| crystal | symmetry | system | theory | remark | lattice thermal conductivity κL at 300 K for a boundary mean free path of 20 nm [W/m-K] | lattice thermal conductivity κL at 300 K for a boundary mean free path of 100 nm [W/m-K] | lattice thermal conductivity κL at 300 K for a boundary mean free path of 1000 nm [W/m-K] |
|---|---|---|---|---|---|---|---|
| 3C-SiC | F-43m | H on C's site, neutral, 1 unpaired electron, H relaxed off the site, 1e20 defects/cm³ | HSE06 (partly with r²SCAN force constants) + T-matrix and Boltzmann transport | the same calculation in r2SCAN missed its lab check; leaves out scattering by the defect's spin or reorientation; may not be converged in the phonon mesh; from a small supercell, whose images affect the defect strongly | 28.0 | 54.6 | 82.3 |